Simulation summary

| Crystal | Symmetry | Functional | Result | experimental value |
|---|---|---|---|---|
| wurtzite-stannite MgCu2SiS4 | - | r²SCANh | calculated minimum direct band gap 2.97 eV; mass density 3.42 g/cm³; ΔE vs. competing phases -18 meV/atom | band gap = 3.2 eV (orthorhombic), density = 3.392 g/cm³ (orthorhombic, from X-ray cell) |
| BeSr2Si2O7 | P-42_1m | DFT-r2SCAN | average volume per atom 12.5 Å^3/atom | - |